{"formula": "gas-phase reaction ReCp(C2H4)(CO)2 → ReCp(C2H4)(CO) + CO", "xc": "r2SCAN-D4//PBE0-D3(BJ)", "remark": "not checked against measurements", "bond dissociation energy at 298 K (as an enthalpy) [kJ/mol]": 270.5}
{"formula": "gas-phase reaction InF2Cl → InFCl + F", "xc": "ωB97M-V//PBE0-D3(BJ)", "remark": "not checked against measurements", "bond dissociation energy at 298 K (as an enthalpy) [kJ/mol]": 433.4, "ΔG_rxn at 298 K and 1 bar [kJ/mol]": 392, "ΔG_rxn at 500 K and 1 bar [kJ/mol]": 363, "ΔG_rxn at 700 K and 1 bar [kJ/mol]": 335}
{"formula": "gas-phase reaction ReI → Re + I", "xc": "CCSD(T)//PBE0-D3(BJ)", "remark": "a ground state's spin is unsure", "bond dissociation energy at 298 K (as an enthalpy) [kJ/mol]": 186.4}
{"formula": "gas-phase reaction MoO2Cl2(py) → MoO2Cl2 + pyridine", "case": "py: pyridine", "xc": "r2SCAN-D4//PBE0-D3(BJ)", "remark": "this method missed its lab check", "bond dissociation energy at 298 K (as an enthalpy) [kJ/mol]": 75.3}
{"formula": "the gas-phase reaction Ir(iPr-amd)(C2H4)2 → Ir(iPr-amd)(C2H4) + C2H4", "case": "iPr-amd: N,N'-diisopropylacetamidinato", "xc": "ωB97M-V//PBE0-D3(BJ)", "remark": "not checked against measurements", "bond dissociation energy at 298 K (as an enthalpy) [kJ/mol]": 192.3, "ΔG_rxn at 298 K and 1 bar [kJ/mol]": 133, "ΔG_rxn at 500 K and 1 bar [kJ/mol]": 95, "ΔG_rxn at 700 K and 1 bar [kJ/mol]": 57}
{"formula": "gas-phase reaction TaO(NEt2)3 → TaO(NEt2)2 + NEt2", "xc": "ωB97M-V//PBE0-D3(BJ)", "remark": "not checked against measurements", "bond dissociation energy at 298 K (as an enthalpy) [kJ/mol]": 382.3, "ΔG_rxn at 298 K and 1 bar [kJ/mol]": 318, "ΔG_rxn at 500 K and 1 bar [kJ/mol]": 273, "ΔG_rxn at 700 K and 1 bar [kJ/mol]": 228}
{"formula": "the gas-phase reaction Sr(iPrCp)2 → Sr(iPrCp) + iPrCp", "xc": "ωB97M(2)//PBE0-D3(BJ)", "remark": "not checked against measurements", "bond dissociation energy at 298 K (as an enthalpy) [kJ/mol]": 371.2}
{"formula": "the gas-phase reaction YFCl2 → YCl2 + F", "xc": "r2SCAN-D4//PBE0-D3(BJ)", "remark": "not checked against measurements", "bond dissociation energy at 298 K (as an enthalpy) [kJ/mol]": 658.2}
{"formula": "the gas-phase reaction InMe2(SiH3) → InMe(SiH3) + Me", "xc": "ωB97M(2)//PBE0-D3(BJ)", "remark": "not checked against measurements", "bond dissociation energy at 298 K (as an enthalpy) [kJ/mol]": 266.6}
{"formula": "gas-phase reaction BiCl2(SMe) → BiCl2 + SMe", "xc": "ωB97M(2)//PBE0-D3(BJ)", "remark": "not checked against measurements", "bond dissociation energy at 298 K (as an enthalpy) [kJ/mol]": 217.3}
{"formula": "gas-phase reaction Hf(OMe)4(PH3) → Hf(OMe)4 + PH3", "xc": "CCSD(T)//PBE0-D3(BJ)", "remark": "not checked against measurements", "bond dissociation energy at 298 K (as an enthalpy) [kJ/mol]": 10.0}
{"formula": "gas-phase reaction SiH3(CF3) → SiH3 + CF3", "xc": "ωB97M-V//PBE0-D3(BJ)", "bond dissociation energy at 298 K (as an enthalpy) [kJ/mol]": 364.5, "ΔG_rxn at 298 K and 1 bar [kJ/mol]": 314, "ΔG_rxn at 500 K and 1 bar [kJ/mol]": 280, "ΔG_rxn at 700 K and 1 bar [kJ/mol]": 247}
{"formula": "the gas-phase reaction GeCl3(dmp) → GeCl3 + dmp", "case": "dmp: 3-dimethylaminopropyl", "xc": "r2SCAN-D4//PBE0-D3(BJ)", "remark": "not checked against measurements", "bond dissociation energy at 298 K (as an enthalpy) [kJ/mol]": 299.5}
{"formula": "the gas-phase reaction AlCl → Al + Cl", "xc": "CCSD(T)//PBE0-D3(BJ)", "remark": "not checked against measurements", "bond dissociation energy at 298 K (as an enthalpy) [kJ/mol]": 496.8}
{"formula": "the gas-phase reaction Fe(guan)2 → Fe(guan) + guan", "case": "guan: N,N'-diisopropyl-2-dimethylamidoguanidinato", "xc": "r2SCAN-D4//PBE0-D3(BJ)", "remark": "not checked against measurements; a ground state's spin is unsure", "bond dissociation energy at 298 K (as an enthalpy) [kJ/mol]": 395.9}
{"formula": "gas-phase reaction Ni(C2H4)(CO)3 → Ni(C2H4)(CO)2 + CO", "xc": "ωB97M-V//PBE0-D3(BJ)", "remark": "this method missed its lab check; unsure, as CCSD(T) disagrees", "bond dissociation energy at 298 K (as an enthalpy) [kJ/mol]": 53.5, "ΔG_rxn at 298 K and 1 bar [kJ/mol]": 13, "ΔG_rxn at 500 K and 1 bar [kJ/mol]": -17, "ΔG_rxn at 700 K and 1 bar [kJ/mol]": -46}
{"formula": "gas-phase reaction W(CO)5(SMe2) → W(CO)4(SMe2) + CO", "xc": "ωB97M-V//PBE0-D3(BJ)", "remark": "this method missed its lab check", "bond dissociation energy at 298 K (as an enthalpy) [kJ/mol]": 169.0, "ΔG_rxn at 298 K and 1 bar [kJ/mol]": 122, "ΔG_rxn at 500 K and 1 bar [kJ/mol]": 89, "ΔG_rxn at 700 K and 1 bar [kJ/mol]": 57}
{"formula": "gas-phase reaction Si(NMe2)3(hmds) → Si(NMe2)3 + hmds", "case": "hmds: bis(trimethylsilyl)amido", "xc": "ωB97M(2)//PBE0-D3(BJ)", "remark": "not checked against measurements", "bond dissociation energy at 298 K (as an enthalpy) [kJ/mol]": 483.5}
{"formula": "the gas-phase reaction Ta(CF3)F4 → Ta(CF3)F3 + F", "xc": "ωB97M(2)//PBE0-D3(BJ)", "bond dissociation energy at 298 K (as an enthalpy) [kJ/mol]": 574.8}
{"formula": "gas-phase reaction TaEt4 → TaEt3 + Et", "xc": "r2SCAN-D4//PBE0-D3(BJ)", "remark": "a ground state's spin is unsure", "bond dissociation energy at 298 K (as an enthalpy) [kJ/mol]": 262.9}
{"formula": "the gas-phase reaction MoFCl5 → MoCl5 + F", "xc": "ωB97M-V//PBE0-D3(BJ) in PySCF", "bond dissociation energy at 298 K (as an enthalpy) [kJ/mol]": 246.9}
{"formula": "gas-phase reaction Ni(PMe3)4 → Ni(PMe3)3 + PMe3", "xc": "ωB97M-V//PBE0-D3(BJ)", "remark": "this method missed its lab check", "bond dissociation energy at 298 K (as an enthalpy) [kJ/mol]": 137.7, "ΔG_rxn at 298 K and 1 bar [kJ/mol]": 69, "ΔG_rxn at 500 K and 1 bar [kJ/mol]": 21, "ΔG_rxn at 700 K and 1 bar [kJ/mol]": -25}
{"formula": "gas-phase reaction SnF2Cl2 → SnFCl2 + F", "xc": "PBE0-D3(BJ)", "bond dissociation energy at 298 K (as an enthalpy) [kJ/mol]": 433.7, "reaction entropy at a temperature of 298 K and a pressure of 1 bar [J/(mol K)]": 146}
{"formula": "gas-phase reaction Zr(iPr)Cl3 → ZrCl3 + iPr", "xc": "PBE0-D3(BJ)", "remark": "not checked against measurements", "bond dissociation energy at 298 K (as an enthalpy) [kJ/mol]": 252.5, "reaction entropy at a temperature of 298 K and a pressure of 1 bar [J/(mol K)]": 174}
{"formula": "the gas-phase reaction Ti(NCO)4 → Ti(NCO)3 + NCO", "xc": "PBE0-D3(BJ)", "remark": "not checked against measurements", "bond dissociation energy at 298 K (as an enthalpy) [kJ/mol]": 397.9, "reaction entropy at a temperature of 298 K and a pressure of 1 bar [J/(mol K)]": 181}
{"formula": "gas-phase reaction GaCl → Ga + Cl", "xc": "ωB97M-V//PBE0-D3(BJ)", "remark": "not checked against measurements", "bond dissociation energy at 298 K (as an enthalpy) [kJ/mol]": 461.0, "ΔG_rxn at 298 K and 1 bar [kJ/mol]": 433, "ΔG_rxn at 500 K and 1 bar [kJ/mol]": 414, "ΔG_rxn at 700 K and 1 bar [kJ/mol]": 393}
{"formula": "gas-phase reaction SiMe3(NC4H8) → SiMe3 + NC4H8", "case": "NC4H8: pyrrolidino", "xc": "ωB97M-V//PBE0-D3(BJ)", "remark": "not checked against measurements", "bond dissociation energy at 298 K (as an enthalpy) [kJ/mol]": 399.2, "ΔG_rxn at 298 K and 1 bar [kJ/mol]": 345, "ΔG_rxn at 500 K and 1 bar [kJ/mol]": 305, "ΔG_rxn at 700 K and 1 bar [kJ/mol]": 266}
{"formula": "gas-phase reaction ZnCl2(PMe3) → ZnCl2 + PMe3", "xc": "ωB97M(2)//PBE0-D3(BJ)", "remark": "not checked against measurements", "bond dissociation energy at 298 K (as an enthalpy) [kJ/mol]": 97.1}
{"formula": "the gas-phase reaction SiH3Cl → SiH2Cl + H", "xc": "ωB97M-V//PBE0-D3(BJ)", "bond dissociation energy at 298 K (as an enthalpy) [kJ/mol]": 386.1, "ΔG_rxn at 298 K and 1 bar [kJ/mol]": 348, "ΔG_rxn at 500 K and 1 bar [kJ/mol]": 322, "ΔG_rxn at 700 K and 1 bar [kJ/mol]": 295}
{"formula": "gas-phase reaction InH3(AsH3) → InH3 + AsH3", "xc": "ωB97M(2)//PBE0-D3(BJ)", "remark": "this method missed its lab check", "bond dissociation energy at 298 K (as an enthalpy) [kJ/mol]": 33.8}
{"formula": "the gas-phase reaction GaMe2(NEtMe) → GaMe2 + NEtMe", "xc": "PBE0-D3(BJ)", "remark": "not checked against measurements", "bond dissociation energy at 298 K (as an enthalpy) [kJ/mol]": 317.3, "reaction entropy at a temperature of 298 K and a pressure of 1 bar [J/(mol K)]": 188}
{"formula": "gas-phase reaction Zn(NEt2)2 → Zn(NEt2) + NEt2", "xc": "CCSD(T)//PBE0-D3(BJ)", "remark": "not checked against measurements", "bond dissociation energy at 298 K (as an enthalpy) [kJ/mol]": 325.8}